Calculated properties

[DFT (r2SCAN)] tetragonal Ru3PtGeSi3 [#99]: mean density of states in a window of roughly ±0.2 eV centred on EF = 0.369 states/eV per atom